Computed values

With PET-OMAD-S (machine-learned potential), we obtain for monoclinic Mo₂SiGe₃ (Cm, no. 8) a bulk modulus of 177 GPa.
With PBEsol, we obtain for rhombohedral BeMg₃Se₂Te₂ (R3m, no. 160) a bulk modulus of 46 GPa.
With HSE06, we obtain for In4P2BiSb (P3m1) a bulk modulus of 50 GPa.
With optB88-vdW, we obtain for cubic SnHf₃C (Pm3̄m, no. 221) a bulk modulus of 145 GPa.
With PBEsol, we obtain for monoclinic AlCoSi (P2₁/m, no. 11) a bulk modulus of 153 GPa.
With HSE06, we obtain for Mo3WO8 (Pm-3m) a bulk modulus of 312 GPa.
With PBEsol, we obtain for cubic AgLaSrGe (F4̄3m, no. 216) a bulk modulus of 53 GPa.
With PBEsol, we obtain for orthorhombic AgNaS (Cmme, no. 67) a bulk modulus of 30 GPa.
With PBEsol, we obtain for tetragonal SnNbHf (I4mm, no. 107) a bulk modulus of 142 GPa.
With r²SCAN, we obtain for monoclinic Cd₄K₂RbCsAs₄ (C2/m, no. 12) a bulk modulus of 29 GPa.
Calculations on monoclinic Zr₄InScN₆ (C2/m, no. 12) with PBEsol yield a bulk modulus of 238 GPa.
With PBEsol, we obtain for monoclinic MoTa₅ (C2/m, no. 12) a bulk modulus of 217 GPa.
With rev-vdW-DF2, we obtain for monoclinic GaInS₂ (Cm, no. 8) a bulk modulus of 33 GPa.
With PET-OMat-S (machine-learned potential), we obtain for monoclinic AlGaSc₂N₄ (P2/m, no. 10) a bulk modulus of 202 GPa.
Calculations on ScPd2AgGa2 (P-3m1) with PET-OMat-S (machine-learned potential) yield a bulk modulus of 107 GPa.
With r²SCAN, we obtain for tetragonal GaCoIr₂ (P4/mmm, no. 123) (remark: not the ground state; doubtful) a bulk modulus of 249 GPa.